compound; symmetry; system; method; remark; result
NbPF; Cmmm; -3.6% uniaxial strain along [010]; DFT (PBEsol); -; "maximum distance from Nb to its first-shell neighbors 2.166 Å; mean transverse strain ε_trans 0.846 %"
YNb; Cm; -3% uniaxial strain along [100]; DFT (PBE); -; "maximum distance from Nb to its first-shell neighbors 3.365 Å; mean transverse strain ε_trans 1.325 %"
Nb2VN3; C2/m; +3% biaxial strain in the (001) plane; DFT (r2SCAN); -; "maximum distance from Nb to its first-shell neighbors 2.242 Å; out-of-plane strain normal to (001) -1.825 %"
NbMo; Cmmm; -; DFT (PBEsol); -; maximum distance from Nb to its first-shell neighbors 2.779 Å
ordered Ta1.5Nb1.5Br8; Cm; +1% biaxial strain in the (001) plane; PBE+D3(BJ); -; "maximum distance from Nb to its first-shell neighbors 2.870 Å; out-of-plane strain normal to (001) -0.428 %"
LaYNb2O8; P2; -; DFT (r2SCAN); doubtful: the result may have an error that comes from the set-up or the analysis; maximum distance from Nb to its first-shell neighbors 2.274 Å
NbMoO5; Amm2; -1.5% biaxial strain in the (001) plane; DFT (PBEsol); -; "maximum distance from Nb to its first-shell neighbors 2.003 Å; out-of-plane strain normal to (001) 1.616 %"
TaNbO5; Pm; -1% biaxial strain in the (010) plane; DFT (PBE); -; "maximum distance from Nb to its first-shell neighbors 2.245 Å; out-of-plane strain normal to (010) 0.165 %"
NbVO5; Cm; -1.2% biaxial strain in the (001) plane; DFT (PBEsol); -; "maximum distance from Nb to its first-shell neighbors 2.256 Å; out-of-plane strain normal to (001) 1.233 %"
NbWO4; Cmmm; -; DFT (PBE); -; maximum distance from Nb to its first-shell neighbors 2.085 Å
NbWMoSi6; Imm2; at 2 GPa; DFT (r2SCAN); -; "maximum distance from Nb to its first-shell neighbors 2.657 Å; change in cell volume -0.939 %"
ordered Ta0.5Nb0.5N; Pmmn; at 10 GPa; DFT (PBE); -; "maximum distance from Nb to its first-shell neighbors 2.221 Å; change in cell volume -2.944 %"
ordered Ta0.6Nb0.4N; Amm2; +0.5% biaxial strain in the (001) plane; DFT (r2SCAN); -; "maximum distance from Nb to its first-shell neighbors 2.253 Å; out-of-plane strain normal to (001) -0.274 %"
Nb3MoS8; Pmm2; +1% uniaxial strain along [001]; rev-vdW-DF2; -; "maximum distance from Nb to its first-shell neighbors 2.490 Å; mean transverse strain ε_trans -0.226 %"
ordered YTa0.5Nb0.5O4; C2; -2.4% uniaxial strain along [100]; DFT (PBEsol); -; "maximum distance from Nb to its first-shell neighbors 1.955 Å; mean transverse strain ε_trans 0.804 %"
HfNb7C2N6; Pmm2; -2.4% biaxial strain in the (100) plane; DFT (r2SCAN); -; "maximum distance from Nb to its first-shell neighbors 2.243 Å; out-of-plane strain normal to (100) 0.944 %"